First-principles data

GLLB-SC run on α-B (space group R-3m) finished: effective mass of electrons = 0.63 m_0 [experiment: B (β-rhombohedral, R-3m): electron mass 4.5 m_e]
rSCAN run on Ru4Si3Ge (space group R3) (remark: doubtful: the gap is so narrow that the bands may be inverted) finished: effective mass of electrons = 1.13 m_0
PBEsol run on InAg2ScS4 (space group P2/m) finished: effective mass of electrons = 0.33 m_0
rVV10 run on C16H10HgN4O2 (space group P-1), under 1.5 GPa finished: effective mass of electrons = 0.81 m_0
PBEsol run on Zn3CdMg3O7 (space group R3m), biaxially strained by +2.4% in the (0001) plane finished: effective mass of electrons = 0.19 m_0
TM run on MgCdSe2 (space group Cmc2_1) finished: effective mass of electrons = 0.14 m_0
AM05 run on Ca2Cs2PAs (space group P4mm) finished: effective mass of electrons = 0.33 m_0
HSE06 run on copper aluminum diselenide (CuAlSe2) (space group P4_2/m) (remark: doubtful: the result may have an error that comes from the set-up or the analysis) finished: effective mass of electrons = 1.30 m_0
PBEsol run on NaAs3O4Br2 (space group Amm2) finished: effective mass of electrons = 0.38 m_0
r2SCAN+rVV10+SOC run on aluminum oxybromide (AlOBr) (space group Pmmn) finished: effective mass of electrons = 0.32 m_0
GLLB-SC run on germane (GeH4) (space group I-43m) finished: effective mass of electrons = 6.05 m_0
r2SCAN+D3(BJ) run on C4Cl2F6Te (space group C2/c) (remark: doubtful) finished: effective mass of electrons = 3.89 m_0
r2SCAN run on Ca4Cs4AsPSb2 (space group Aem2), under 1.5 GPa finished: effective mass of electrons = 0.50 m_0
WC run on Mg4KAs3 (space group R-3m), in the KMg4Sb3 lattice (remark: doubtful: the gap is so narrow that the bands may be inverted) finished: effective mass of electrons = 0.07 m_0
LDA (VWN) run on ScOCl (space group Pmmn) (remark: doubtful) finished: effective mass of electrons = 1.71 m_0
r2SCAN+rVV10 run on AgCuSi4N6 (space group P-6m2) finished: effective mass of electrons = 0.45 m_0